DFT results

crystal  case  method  remark  EB(O 1s, with defect) − EB(O 1s, same atom without defect) [eV]
monoclinic HfO2(001) film on an amorphous SiO2 substrate  O atom (bonded to 1 Si at 1.59 Å and 1 Hf at 1.98 Å with an angle of 144°; 4.5 Å from the defect's centre; 1.3 Å into the amorphous SiO2 from the interface) at an O vacancy (charge 0; 0.6 Å into the amorphous SiO2 from the interface) in a stack  HSE06 ΔSCF  atoms' shifts narrowly missed their lab check; one small model of the interface  -0.06